SevenNet-l3i5 (machine-learned potential) gives Zr2CoSi (Pmc2_1, no. 26) (remark: without LO-TO splitting) a highest zone-center phonon of 339 cm⁻¹.
OFR2 gives Cs2AlGaC4O12 (P-1) an electron effective mass of 1.28 electron masses.
DFT-PBEsol gives a (110)-oriented surface of NbRuRhAl (P4mm, no. 99) (6.3 Å film) a density of states within about 0.2 eV of the Fermi level of 0.601 states/eV per atom.
DFT-r2SCAN gives a neutral V interstitial in Mo3VTe8 (Pmm2) (24-atom cell, from the pure elements) (remark: doubtful: it includes the strain energy of another functional's geometry) a formation energy of 0.22 eV.
DFT (LDA) gives a (010)-oriented surface of WMo2Ge6 (Fmmm, no. 69) (8.2 Å film) a density of states within about 0.2 eV of the Fermi level of 0.722 states/eV per atom.
PET-OMat-S (machine-learned potential) gives Cu2In2Se3S (C2) a bulk modulus of 56 GPa.
DFT-PBEsol gives BeZnMg6S8 (Amm2, no. 38) an electron effective mass of 0.25 electron masses.
DFT (LDA) predicts that the (100) surface of Pt2GeSn (Pmmn) (6.0 Å film) (remark: doubtful: it includes the strain energy of another functional's geometry) has a surface energy of 1.36 J/m².